Computed values

Within r2SCAN, beta-LiAsSe2 is found to have a ρ_calc of 4.38 g/cm³, a formation energy with respect to competing phases of -14 meV/atom and a cohesive energy of 3.01 eV atom⁻¹. Within r2SCAN, CsTiF4 in P4/mmm is found to have a ρ_calc of 4.03 g/cm³, a formation energy with respect to competing phases of 10 meV/atom and a cohesive energy of 5.00 eV atom⁻¹. cubic PtAgO3 in Fd-3m was studied in r2SCAN, where its largest atomic magnetic moment equals 0.20 μ_B, its magnetisation μ0M equals 0.18 T, its magnitude of the spin polarisation of the Fermi-level density of states equals 96 % and its energy of the lowest non-ferromagnetic order relative to the ferromagnetic state equals 12.3 meV per magnetic atom. Within r2SCAN, trigonal Cs7Te2O6I3 in P-3 is found to have a formation energy from the elements of -1.67 eV atom⁻¹. Within r2SCAN+rVV10, K3CuFe2O5 in P1 is found to have a V/N of 16.3 Å^3/atom. Within r2SCAN+rVV10, monoclinic Mo5Te7Se3 in Cm is found to have a ρ_calc of 7.28 g/cm³, a formation energy with respect to competing phases of 16 meV/atom and a cohesive energy of 4.13 eV atom⁻¹. Within PBE, NaCl-type NdSe is found to have a ρ_calc of 6.93 g/cm³, a formation energy with respect to competing phases of -213 meV/atom and a DOS at the Fermi level of 0.52 per eV per atom. monoclinic MnCoAc2O6 in C2/m was studied in r2SCAN+U, where its magnetic moment equals 0.60 μ_B/atom. monoclinic CrCo3AgSe5 in Pm was studied in r2SCAN, where its ρ_calc equals 5.68 g/cm³ and its cohesive energy equals 3.71 eV atom⁻¹. Within PBE, Co2C in P42/mnm is found to have a largest atomic magnetic moment of 0.22 μ_B, a magnetisation μ0M of 0.18 T, a magnitude of the spin polarisation of the Fermi-level density of states of 49 % and an energy of the lowest non-ferromagnetic order relative to the ferromagnetic state of 3 meV per magnetic atom. half-Heusler BiNiHo was studied in PBE, where its V/N equals 22.5 Å^3/atom. Ba2NBr in P-3m1 was studied in r2SCAN+rVV10, where its V/N equals 28.0 Å^3/atom. Within r2SCAN, hexagonal InSc2 in P6_3/mmc is found to have a compression modulus of 71 GPa. Within HSE06, tetragonal Pb9Rb4 in I4mm is found to have a calculated direct band gap of 1.33 eV. orthorhombic Hf2SrBaO6 in Pmma was studied in r2SCAN, where its formation energy from the elements equals -3.64 eV atom⁻¹. Within HSE06, monoclinic KGeI3 in P2_1/m is found to have a calculated band gap of 2.69 eV.